Be<sub>2</sub>ZnNaF<sub>8</sub> (space group C2/m) by r2SCAN => site moments (Zn) 0.18 μB
U<sub>2</sub>Cs<sub>2</sub>O<sub>5</sub>F<sub>2</sub> (space group C2/m) by r2SCAN+U => electron mass (along b) 2.4 m_e, electron mass (along a) 3.9 m_e
PtIr<sub>3</sub>Zr<sub>4</sub> (space group Pm) by r2SCAN => states at Fermi level with spin-orbit coupling 0.75 per eV per atom, cohesive energy with spin-orbit coupling 6.84 eV/atom
ScIBr (space group P2<sub>1</sub>/m) by r2SCAN+rVV10 => formation energy -1.54 eV per atom
RhNiCoTa (space group Pmmm) by r2SCAN => sizes of spin moments (with spin-orbit coupling, Ta) 0.19 μB, sizes of spin moments (with spin-orbit coupling, Co) 1.01 μB, sizes of spin moments (with spin-orbit coupling, Ni) 0.20 μB, net spin moment (with spin-orbit coupling) 0.89 μB per formula unit
PdNi<sub>6</sub>Mo (space group P4/mmm) by r2SCAN => electrons per atom (filled shells, Mo 4d) 5.3, band centre from the Fermi level (filled shells, Mo 4d) -3.71 eV, electrons per atom (filled shells, Ni 3d) 8.8, band centre from the Fermi level (filled shells, Ni 3d) -2.05 eV, electrons per atom (filled shells, Pd 4d) 9.4, band centre from the Fermi level (filled shells, Pd 4d) -3.30 eV
C<sub>8</sub>H<sub>8</sub>N<sub>2</sub>Se (space group P2<sub>1</sub>/c) by r2SCAN+rVV10 shifted to the HSE06 gap => refractive index at 589 nm (at 10° from c) 1.70, refractive index at 589 nm (along b) 1.93, refractive index at 589 nm (nearly perpendicular to the bc plane) 2.32
HfNi4Al8 (space group I4/mmm) by r2SCAN => formation energy -0.58 eV per atom
Pa<sub>2</sub>AsON (space group P3m1) by r2SCAN => sunlight absorbed by an opaque piece 61 %, daylight through a 10 nm film 33 %, width of hyperbolic range 0.00 eV, mean interband ε2 from 800 to 2500 nm 18
MoRu3 (space group Pmm2) by r2SCAN => permittivity at 633 nm (ε1) -0.17, permittivity at 633 nm (ε2) 43
InAlSe2 (space group P-1) by r2SCAN+rVV10 => quadrupole coupling size (Al) 2.20 MHz, highest NQR line (Al) 0.588 MHz
SrRhGa6 (space group P4/mmm) by r2SCAN => elastic constant (C11) 131 GPa, elastic constant (C12) 39.2 GPa, elastic constant (C13) 59.3 GPa, elastic constant (C33) 126 GPa, elastic constant (C44) 30.8 GPa, elastic constant (C66) 31.6 GPa
IrNi<sub>3</sub>Sr<sub>2</sub>Sb<sub>4</sub> (space group P-4m2), 121Sb Mössbauer effect by r2SCAN => mean isomer shift against InSb 1.11 mm/s
GaCuTiGe (space group P4/nmm) by r2SCAN => plasma frequency 4.80 eV, rms Fermi velocity 5.00 ×10⁵ m/s, resistivity times mean free path 11.2 ×10⁻¹⁶ Ω m², lowest plasma frequency 4.42 eV, highest plasma frequency 4.98 eV, resistivity times mean free path along best axis 10.7 ×10⁻¹⁶ Ω m²
InPbI<sub>3</sub> (space group R-3) by r2SCAN+rVV10 => mean Bader charge (Pb) 1.01 e, mean Bader charge (In) 0.66 e, mean Bader charge (I) -0.55 e
Au<sub>2</sub>BaGeSe<sub>2</sub>S<sub>2</sub> (space group C2) by r2SCAN+rVV10 shifted to the HSE06 gap => refractive index at 589 nm (along b) 2.77, refractive index at 589 nm (nearly perpendicular to the ab plane) 2.93, refractive index at 589 nm (at 10° from a) 3.03